Computed values

RbKAuAs [P21/m]; r²SCAN+D4 (remark: doubtful: it includes the strain energy of another functional's geometry); energy of formation: -0.58 eV per atom
tetragonal Mg₂CuGaSe₄ [#121]; DFT-r2SCAN; energy of formation: -1.00 eV per atom
monoclinic Y₂ScNa₃O₆ [#12]; vdW-DF2 (remark: doubtful: it includes the strain energy of another functional's geometry); energy of formation: -3.19 eV per atom
rhombohedral Na₂ScO₆I [#148]; DFT-PBEsol; energy of formation: -1.79 eV per atom
tetragonal RbAgZnO₂ [#107]; DFT-PBEsol; energy of formation: -0.74 eV per atom
tetragonal CaAu₂GaGe [#107]; DFT-r2SCAN; energy of formation: -0.52 eV per atom
cubic CrAu₃ [#221]; DFT-r2SCAN; energy of formation: -0.06 eV per atom
cubic Ba₂ScBiO₆ [#225]; DFT-PBEsol; energy of formation: -2.52 eV per atom
TaNbAu2 [P4/mmm]; MS0; energy of formation: -0.23 eV per atom
trigonal ZrPt₂Se₃Te₃ [#156]; DFT-r2SCAN (remark: doubtful: it includes the strain energy of another functional's geometry); energy of formation: -0.62 eV per atom
trigonal SnPb₂SSe₂ [#164]; TM; energy of formation: -0.53 eV per atom
Fr2Li3I2Br3 [C2/m]; r²SCAN+D3(BJ)-ATM; energy of formation: -1.87 eV per atom
monoclinic InAlSe₃ [#9]; TPSS (remark: doubtful: it includes the strain energy of another functional's geometry); energy of formation: -0.70 eV per atom
rhombohedral Ga₃Al₄P₆As [#160]; PET-MAD-S 1.6 (machine-learned potential); energy of formation: -0.63 eV per atom
tetragonal Mo₂Ru [#139]; DFT-PBEsol; energy of formation: 0.23 eV per atom
GeSi2C3 [P3m1]; optB88-vdW; energy of formation: -0.04 eV per atom
V4GeSn3 [Amm2]; DFT-PBEsol; energy of formation: 0.36 eV per atom
CsBiS2 [R3m]; DFT-PBEsol; energy of formation: -0.81 eV per atom
NaBeP [P-6m2]; RPA@r²SCAN; energy of formation: -0.60 eV per atom
rhombohedral KRhSe₂ [#160]; SCAN (remark: doubtful: it includes the strain energy of another functional's geometry); energy of formation: -0.86 eV per atom
tetragonal LaMo₂Si₂C [#123]; DFT-r2SCAN; energy of formation: -0.54 eV per atom
tetragonal CdP₂ [#98]; DFT-HSE06 (remark: doubtful: it includes the strain energy of another functional's geometry); energy of formation: -0.16 eV per atom
tetragonal LaYNb₂O₈ [#82]; DFT-PBEsol; energy of formation: -3.21 eV per atom
tetragonal Hf₄ZrTiSn₂ [#139]; DFT-r2SCAN; energy of formation: -0.27 eV per atom
trigonal HgZn₃S₂Te₂ [#156]; DFT-PBEsol; energy of formation: -0.39 eV per atom
tetragonal SbB₃N₄ [#115]; RPA@r²SCAN; energy of formation: -0.35 eV per atom
monoclinic In₃Ga₃Sb₂P₄ [#8]; r²SCAN+D3(BJ)-ATM; energy of formation: -0.29 eV per atom
triclinic In₄AlGaN₄Sb₂ [#1]; MACE-MPA-0 (machine-learned potential); energy of formation: -0.08 eV per atom
trigonal InGa₅P₅As [#156]; DFT-r2SCAN; energy of formation: -0.47 eV per atom
orthorhombic La₂OTe₂ [#72]; TM; energy of formation: -2.36 eV per atom
tetragonal SrMg₂Ag₄ [#139]; DFT-PBEsol; energy of formation: -0.24 eV per atom
Li2WOF5 [Cm]; DFT-r2SCAN; energy of formation: -2.85 eV per atom